[rev-vdW-DF2//r2SCAN+rVV10] LaCl₃ surface with (101̄0) orientation, reaction La* + Cl* + H2(g) → LaH* + HCl(g) at a top La atom (originally bonded to 8 Cl), in-plane supercell area: 1.96 nm2 (remark: not checked against measurements): ligand uptake energy (negative = exothermic) = 2.24 eV